First-principles data

- Co2Si2TaTi (Amm2): MACE-MPA-0 (machine-learned potential) (remark: doubtful: it relaxed to a cell whose proportions differ from the given one's by over 8%) softest optical mode frequency at q = 0 (negative if unstable) 58.14 cm-1